First-principles data

monoclinic ZrO2, substitutional Os impurity at the Zr site, charge -3, spin 1/2, about C1 symmetry, nucleus: Zr with 7 O at 2.10 to 2.25 Å, 2.9 Å from the atom with the most spin
functional: DD-PBE0 on HSE06 geometries
remark: hardly checked against measurements for such a metal; this charge is never the stable one; the isotropic part lacks core polarization
b(⁹¹Zr) (axial hf coupling, A∥ = a + 2b): 1.26 MHz

ZrHfO4 (Pc), substitutional F impurity at the O site neighboring a substitutional C impurity at the O site, polar orthorhombic phase, Hf and Zr in alternate (001) planes, charge -2, spin 1/2, on the O site with 1 Hf and 2 Zr at a mean 2.11 Å and the O site with 2 Hf and 2 Zr at a mean 2.19 Å, about C1 symmetry, nucleus: Zr with 6 O at 2.11 to 2.43 Å and 1 F at 2.14 Å, with the most spin
functional: PBEsol on HSE06 geometries
remark: hardly checked against measurements for such a metal; the orbital term is left out, and may be large; the isotropic part lacks core polarization
b(⁹¹Zr) (axial hf coupling, A∥ = a + 2b): -10.6 MHz